DFT results

Ga2Al3P3As2 (Imm2)
functional: PBEsol
remark: doubtful
mean electron mass: 0.36 electron masses

InSe3Y (R3c, no. 161)
functional: LDA
mean electron mass: 0.21 electron masses

ordered Hf0.6Zr0.4S1.2Se0.8 (P3m1, no. 156)
functional: r2SCAN+rVV10
mean electron mass: 0.75 electron masses

F3Li3O3W (R3, no. 146)
functional: PBEsol
remark: doubtful
mean electron mass: 5.12 electron masses

AlB4N5 (I-4, no. 82)
functional: PBEsol+D3
mean electron mass: 0.41 electron masses

CdHg2Mg3S6 (C2/m, no. 12)
functional: r2SCAN
remark: doubtful
mean electron mass: 0.43 electron masses

CsIrO6Rb2 (Fm-3m, no. 225)
functional: MS0
mean electron mass: 1.37 electron masses

Fr3SeTe (P-6, no. 174)
functional: r2SCAN
remark: doubtful
mean electron mass: 0.51 electron masses

KInW2O8 (potassium indium tungstate) (P-3m1, no. 164)
functional: PBEsol
remark: doubtful
mean electron mass: 2.87 electron masses

CaAg2SiS4 (I222)
functional: PBEsol
mean electron mass: 0.27 electron masses

ordered CsK1.5Na0.5H2Br (Amm2, no. 38)
functional: WC
mean electron mass: 0.52 electron masses

Na2PtI4Br2 (P-1)
functional: HSE06+D3(BJ)
remark: doubtful
mean electron mass: 1.19 electron masses

LiPbRhTi (F-43m, no. 216)
functional: LDA (VWN)
mean electron mass: 0.99 electron masses

CdZn4S2Se3 (R3m)
functional: r2SCAN
mean electron mass: 0.14 electron masses

CsSe2Y (R-3m, no. 166)
functional: PBEsol
mean electron mass: 0.45 electron masses

BCaN3Sr2 (P4/mmm, no. 123)
functional: PBEsol
mean electron mass: 0.29 electron masses